DFT results

crystal	case	method	remark	result
clean Ru(0001)	tetrakis(ethylmethylamido)hafnium adsorbed on a full inhibitor layer of pyridine (bound by pyridine → pyridine*; 2.5 per nm²), 1.57 nm² supercell	transition-state theory on rev-vdW-DF2//r2SCAN+rVV10	not checked against measurements; with estimated vibrations	log10 of the rate coefficient for molecular desorption in s⁻¹ at 150 °C 11.6
bare (100) face of TiN	Mo(CO)6 adsorbed on a full inhibitor layer of butanoic acid (bound by nPrCOOH → C4H7O2* + ½ H2; 5.6 per nm²), less one molecule per cell,, 1.78 nm² supercell	transition-state theory on optB88-vdW//r2SCAN+rVV10	not checked against measurements; with estimated vibrations	log10 of the rate coefficient for molecular desorption in s⁻¹ at 150 °C 11.2; log10 of the rate coefficient for molecular desorption in s⁻¹ at 250 °C 12.2; log10 of the rate coefficient for molecular desorption in s⁻¹ at 350 °C 12.9
clean W(110)	dimethylbis(methylcyclopentadienyl)hafnium adsorbed on a full inhibitor layer of acetylacetone (enol) (bound by Hacac → C5H7O2* + ½ H2; 2.7 per nm²), 1.48 nm² supercell	transition-state theory on rev-vdW-DF2//r2SCAN+rVV10	not checked against measurements; with estimated vibrations	log10 of the rate coefficient for molecular desorption in s⁻¹ at 150 °C 12.7
native oxide of Co metal (wurtzite CoO(0001) model, 5.7 bridging OH groups per nm²)	tetrakis(dimethylamido)hafnium adsorbed on a full inhibitor layer of bis(dimethylamino)dimethylsilane (bound by SiMe2(NMe2)2 + H* → SiC4H12N* + C2H7N; 2.8 per nm²), less one molecule per cell,, 1.40 nm² supercell	transition-state theory on rev-vdW-DF2//r2SCAN+rVV10	not checked against measurements; this method nearly closes the oxide's gap; with estimated vibrations	log10 of the rate coefficient for molecular desorption in s⁻¹ at 150 °C 12.0
bare Cu(111)	HfCl4 adsorbed on a full inhibitor layer of imidazole (bound by imidazole → C3H3N2* + ½ H2; 6.1 per nm²), 1.48 nm² cell	transition-state theory on optB88-vdW//r2SCAN+rVV10	not checked against measurements; with estimated vibrations	log10 of the rate coefficient for molecular desorption in s⁻¹ at 150 °C 11.0; log10 of the rate coefficient for molecular desorption in s⁻¹ at 250 °C 12.1; log10 of the rate coefficient for molecular desorption in s⁻¹ at 350 °C 12.8
amorphous HfO2 with 6.7 OH per nm², carrying the product of O-H* + Ru(cymene)(chd) → O-Ru(cymene)(chd·H)*	H2 adsorbed, 1.19 nm² cell	transition-state theory on ωB97M-V//r2SCAN+rVV10	not checked against measurements; one patch of a glass that a learned potential made	log10 of the rate coefficient for molecular desorption in s⁻¹ at 150 °C 12.7; log10 of the rate coefficient for molecular desorption in s⁻¹ at 250 °C 12.9; log10 of the rate coefficient for molecular desorption in s⁻¹ at 350 °C 12.9; log10 of the rate coefficient for molecular desorption in s⁻¹ at 450 °C 13.0
methylated amorphous SiO2 (a model of SiOCH), with 2.8 Si-CH3 and 1.4 OH per nm², carrying the product of O-H* + Mo(cht)(CO)3 → O-Mo(CO)3(cht·H)*	H2 adsorbed, 1.45 nm² supercell	transition-state theory on r2SCAN+rVV10	not checked against measurements; one patch of a glass that a learned potential made; the precursor's own reaction is doubtful; the slab may have a lower form	log10 of the rate coefficient for molecular desorption in s⁻¹ at 350 °C 13.1; log10 of the rate coefficient for molecular desorption in s⁻¹ at 450 °C 13.0
Si₀.₅Ge₀.₅(100)(2×1) at 1 ML H coverage (one H on each dimer atom)	SiH3Cl adsorbed, 1.22 nm² supercell	transition-state theory on optB88-vdW//r2SCAN+rVV10	not checked against measurements; one random arrangement of the alloy	log10 of the rate coefficient for molecular desorption in s⁻¹ at 150 °C 12.3; log10 of the rate coefficient for molecular desorption in s⁻¹ at 250 °C 12.9